Computed values

[r²SCAN molecular dynamics] HfO2, primary O recoil, monoclinic baddeleyite structure, axes a < b < c, β = 99°, bonded to 4 Hf, 192-atom cell at 0 K, kicked along [0.17 -1 0.28], 30° from pointing at a bonded neighbour, on a line that passes 1.1 Å from the Hf atom 1.9 Å ahead, one trajectory after a recoil of 35.7 eV: potential energy relative to the perfect crystal at 27.34 fs = 21.34 eV, potential energy relative to the perfect crystal at 41.64 fs = 20.14 eV, potential energy relative to the perfect crystal at 61.53 fs = 21.39 eV, potential energy relative to the perfect crystal at 93.53 fs = 24.08 eV, potential energy relative to the perfect crystal at 139.62 fs = 19.47 eV, potential energy relative to the perfect crystal at 208.91 fs = 18.54 eV
[harmonic transition-state theory on r²SCAN+rVV10//rev-vdW-DF2] dissociation of adsorbed SiHCl into SiH* and Cl* on Si-terminated t-WSi2(112) (tetragonal) (remark: the same calculation in rev-vdW-DF2 missed its lab check on barriers): decadic logarithm of the forward rate coefficient in s⁻¹ at 200 °C = 9.3, decadic logarithm of the forward rate coefficient in s⁻¹ at 300 °C = 9.8, decadic logarithm of the forward rate coefficient in s⁻¹ at 400 °C = 10.2
[LAK] LaIrSi (P213), r2SCAN structure: Sharvin conductance per unit area through the (001) plane = 0.209 ×10¹⁵ S/m², Sharvin conductance per unit area through the (110) plane = 0.221 ×10¹⁵ S/m², Sharvin conductance per unit area through the (111) plane = 0.231 ×10¹⁵ S/m²
[LDA on r²SCAN+rVV10 geometries] Y in place of Hf paired with a vacancy of O at the 180° domain wall on (010) in polar orthorhombic (Pca21) HfO2, with the tetragonal pattern kept and the polar layers in register, charge +1, defect at (0, 0, 0) and (-0.25, -0.25, 0.25) of the non-polar parent's cell, 3-fold O site, one defect per 53 Å² of wall (remark: not checked against measurements; uncorrected for its images' field, which can attract the wall): abs(ΔE) between the two domains = 0.098 eV
[r2SCAN meta-GGA] amorphous In-Ga-Zn oxide (In:Ga:Zn = 10:1:1), O atom (bonded to 2 In and 1 Ga; 2.66 Å from the defect) at an O vacancy holding two H (charge 0; as two H on metals; the missing O was bonded to 2 In, 1 Ga and 1 Zn; nearest metals Ga at 2.2 Å, Zn at 2.2 Å, In at 2.2 Å, In at 2.3 Å and In at 3.6 Å) (remark: not checked against measurements; a learned potential made the glass; with the core hole its sign may differ): O 1s binding energy shift in the initial-state approximation, relative to the O mean in the pristine film = 0.05 eV, initial-state ΔBE(O 1s) vs. the same atom without the defect = 0.06 eV
[binary-encounter-Bethe (BEB) theory on Hartree-Fock orbitals with an ωB97M-V threshold] gaseous ZnH(OSiMe3), name: hydrido(trimethylsiloxo)zinc (remark: not checked against measurements): total electron-impact ionization cross section at 70 eV = 16.5 Å², total electron-impact ionization cross section at 100 eV = 16.2 Å², total electron-impact ionization cross section at 200 eV = 13.1 Å², total electron-impact ionization cross section at 500 eV = 7.97 Å², total electron-impact ionization cross section at 1000 eV = 4.94 Å²
[ωB97M-V//r²SCAN+rVV10] SiMeCl3 adsorbed on amorphous SiO2 with 4.1 OH per nm², adsorbed without dissociation, 0.69/nm² (remark: the same calculation in r2SCAN+rVV10 missed its lab check; one small patch, and a learned potential made the glass; the surface is metastable, as it has a lower form): ΔE_ads (negative means binding) = -0.74 eV
[HSE06 on r²SCAN geometries] amorphous InGaZnO4 quenched at 270 K/ps, Ga atom (bonded to 5 O at 1.81 to 2.12 Å), sample 5, generated by quenching, no defect introduced (remark: such values missed their lab check; a learned potential made the glass): ⁷¹Ga C_Q = -23.2 MHz